TaNb3C2P2 in P3m1 by HSE06 → formation energy -0.9 eV per atom
Sn3GeSi2 in Imm2 by r2SCAN+rVV10 → formation energy 0.1 eV per atom
MgHfZnGa in Pmmm by r2SCAN → formation energy -0.3 eV per atom
GaPbS in R-3m by rev-vdW-DF2 → formation energy -0.3 eV per atom
KAgCdS2 in P2/c by AM05 → formation energy -0.6 eV per atom
Ta2NbGeSi5 in C2 by r2SCAN → formation energy -0.4 eV per atom
Rb2K2HgP2 in R-3m by PET-MAD-S 1.6+D3(BJ) (machine-learned potential) → formation energy -0.5 eV per atom
yuanjiangite (AuSn) by LAK (remark: doubtful: it includes the strain energy of another functional's geometry) → formation energy 0.0 eV per atom [experiment: formation enthalpy -30.5 kJ/mol (hexagonal, 298 K)]